Simulation summary

compound, symmetry, case, functional, bulk modulus [GPa]
Br1 Na1 O2, #15, -, GGA-PBEsol, 27
Hf4C3, R-3m, -, SevenNet-l3i5 (machine-learned potential), 209
C4 Cr2 Nb1 Ta1, #160, "ordered, space group R3m, 30% unlike pairs", PET-OMat-S (machine-learned potential), 239
Ir2AlGa, Fm-3m, -, PET-MAD-S 1.6 (machine-learned potential), 209
Cd4 Mg1 S3 Se2, #160, -, GGA-PBEsol, 56
Co2 Ni1, #164, -, MACE-MPA-0 (machine-learned potential), 204
Ag2GaSbSe4, Cmme, -, PET-MAD-S 1.6 (machine-learned potential), 63
Ge2 Nb1 Ta1 Zr2, #71, -, PET-OMAD-S (machine-learned potential), 141